DFT results

With r2SCAN+rVV10, we obtain for the (010) surface of Pb6O4(BO3)(NO3) (space group #59) (Pb-terminated, with Pb and 2 O beneath, from the bulk band edges) an ionization energy of 4.94 eV.